First-principles data

With GGA-PBEsol, we obtain for AgGa2AsSe2 (#119) a volume of 24 Å³/atom.

Calculations on BaIBr (F-43m) with rVV10 yield a volume of 43 Å³/atom.

With PET-MAD-S 1.6 (machine-learned potential), we obtain for Ba2SrMg (#65) a volume of 52 Å³/atom.

With r2SCAN+rVV10+SOC, we obtain for ZrPtS3Te (#156) (-0.5% biaxial strain in the (0001) plane) a volume of 23 Å³/atom.

With GGA-PBEsol, we obtain for Mo3PtSe8 (R-3) a volume of 19 Å³/atom.

Calculations on Sc2Ru3Ir (#166) with MACE-MPA-0 (machine-learned potential) yield a volume of 17 Å³/atom.

Calculations on Ga4Te3Se (P3m1) (at 1.5 GPa) with HSE06+D3(BJ) yield a volume of 26 Å³/atom.

With r2SCAN meta-GGA, we obtain for VPd (#129) a volume of 14 Å³/atom.